DFT results

Crystal	Case	Functional	Remark	net spin magnetic moment in charge state 0 [Bohr magnetons]	Minimum Si–Si distance across the vacancy (q = 0) [Å]
O vacancy near the interface of SiO2 on Si3N4 (model 2)	4.2 Å into the amorphous SiO2 from interface 1, at a site bonded to 2 Si	HSE06	one site in one model	0.00	2.42